We ran DFT-r2SCAN on FeNiAs4 in P2/m and found that its resistivity times mean free path along worst axis is 120 ×10⁻¹⁶ Ω m². When CrOF in P21/c is calculated with r2SCAN+U, the energy of formation is -2.60 eV/atom. We ran r2SCAN+rVV10 on CuMn5Te8 in F-43m and found that its field gradient Vzz (Cu) is 0.00 ×10²¹ V/m². When Tl2B2Se7 in C2/c is calculated with r2SCAN+rVV10, the energy of formation is -0.27 eV/atom.